DFT results

Q: What does r2SCAN+rVV10 give for P21/c-phase ZrO<sub>2</sub> doped with tin (3.12% of cations) and containing uncompensated oxygen vacancies (1.56% of oxygen sites) (stress-free, one quasi-random Zr31SnO63 cell)?
A: The Q<sub>Bader</sub>(Sn), mean is 1.49 e, the Q<sub>Bader</sub>(Zr), mean is 2.68 e and the Q<sub>Bader</sub>(O), mean is -1.34 e.

Task: estimate the r2SCAN+rVV10 result for antipolar o-HfO<sub>2</sub> (Pbca) with Sn substituted at 6.25% of the cation sites (stress-free, one quasi-random Hf30Sn2O64 cell).
Answer: Q<sub>Bader</sub>(Sn), mean 2.61 e, Q<sub>Bader</sub>(Hf), mean 2.73 e and Q<sub>Bader</sub>(O), mean -1.36 e

Task: estimate the r2SCAN+rVV10 result for ZrO<sub>2</sub>, tetragonal, S.G. P42/nmc, 25% of cation sites occupied by Sn (stress-free, one quasi-random Zr24Sn8O64 cell) (remark: the tetragonal cell is distorted, and is tetragonal only on average).
Answer: Q<sub>Bader</sub>(Sn), mean 2.59 e, Q<sub>Bader</sub>(Zr), mean 2.70 e and Q<sub>Bader</sub>(O), mean -1.34 e

Q: What does r2SCAN+rVV10 give for nonpolar o-HfO<sub>2</sub> (Pbcn) with a cation-site Sn fraction of 6.25% and uncompensated vacancies on 3.12% of the O sites (stress-free, one quasi-random Hf30Sn2O62 cell)?
A: The Q<sub>Bader</sub>(Sn), mean is 1.46 e, the Q<sub>Bader</sub>(Hf), mean is 2.73 e and the Q<sub>Bader</sub>(O), mean is -1.37 e.